DFT results

Compound & Space group & Theory & n(Cu 3d) per atom summed over filled states & Occupied Cu 3d band centre relative to E_F [eV] & n(Mn 3d) per atom summed over filled states & Occupied Mn 3d band centre relative to E_F [eV] & n(O 2p) per atom summed over filled states & Occupied O 2p band centre relative to E_F [eV] \\
\hline
Sr8Cu4Mn6O15S4 & No. 12 & r2SCAN meta-GGA & 9.8 & -2.38 & 5.0 & -3.84 & 5.2 & -4.23 \\